[PET-OMat-S (machine-learned potential)] Fe2GaN (P2_1, monoclinic), biaxially strained by +2% in the (010) plane: volume per atom = 11.3 Å^3/atom
[PET-OMat-S (machine-learned potential)] gamma′-Fe4C (Pm-3m): formation enthalpy = 0.10 eV per atom
[DFT-PBE] H8HfTiV4 (I-4, tetragonal), at 4 GPa: volume per atom = 7.7 Å^3/atom
[HSE06@PBE] trigonal LN, biaxially strained by +0.8% in the (10-10) plane: calculated smallest direct gap = 5.406 eV [observed: unstrained LiNbO3 (R3c): smallest direct gap = 3.9 eV (single crystal, 298 K, direct transition)]
[DFT-r2SCAN] Nb3Sn (triniobium tin) (Pm-3m, cubic), at 1.5 GPa: lattice constant a = 4.199 angstrom, density = 8.912 g/cm3, mean nearest-neighbour distance = 2.969 angstrom, shortest Nb–neighbor distance in the first coordination shell = 2.969 angstrom, distance from Nb to its farthest first-shell neighbor = 2.969 angstrom, ΔV/V_0 = -0.880 % [observed: Nb3Sn (Pm-3n) at ambient pressure: density = 8.92 g/cm³]
[PET-OMAD-S+D3(BJ) (machine-learned potential)] Al3PAsSb (P3m1): Voigt–Reuss–Hill shear modulus = 32.02 GPa, Hill-averaged Young's modulus = 83.20 GPa, C11 = 113.9 GPa, C12 = 48.40 GPa, C13 = 40.40 GPa, C33 = 136.4 GPa
[DFT-PBEsol] Al3InN4 (P63mc), +2% biaxial strain in the (0001) plane: lattice constant a = 6.546 angstrom, unit-cell parameter c = 5.128 angstrom, density = 4.395 g/cm3, mean nearest-neighbour distance = 1.942 angstrom, shortest In–neighbor distance in the first coordination shell = 2.136 angstrom, distance from In to its farthest first-shell neighbor = 2.189 angstrom
[DFT-PBEsol] F6KRbRh (F-43m, cubic): magnetic moment per atom = 0.11 μ_B/atom
[DFT-PBE] AgAlCu2 (R-3m, rhombohedral): formation enthalpy = -0.08 eV per atom
[r2SCAN+D3(BJ)] demicheleite-(Cl) (bismuth sulfide chloride), biaxially strained by +0.5% in the (001) plane: m_e* = 0.70 m_e
[DFT-PBE] MnNiGeSn (F-43m): density = 7.524 g/cm3, mean nearest-neighbour distance = 2.796 angstrom, lattice constant a = 6.457 angstrom, average Ge-site bond length (8 nearest neighbors) = 2.796 angstrom
[HSEsol] BrCu3I2 (Cm, monoclinic), Imm2 configuration: calculated VBM–CBM gap = 2.27 eV